Compound & Symmetry & Case & Method & Remark & Result \\
\hline
cubic Cu (copper) & Fm$\bar{3}$m & interstitial C paired with V substituting for Cu, 108-site supercell, 4.06 Å apart, sharing 1 host neighbour, C beside 6 Cu & DFT-r2SCAN & not checked against measurements & pair binding energy (positive when binding is favorable) 0.007 eV \\
hexagonal Ru (ruthenium) & P6$_3$/mmc & Cl-F pair (both atoms off-center substitutionals on Ru sites), 96-site supercell & DFT-r2SCAN & this method missed its lab check on indium's pairs in Cu and Ag; may include binding to the vacancies beside the guests; the two sharing one site, which wasn't tried, may be lower & binding energy (most stable structure identified, positive for attraction and negative for repulsion) 1.488 eV \\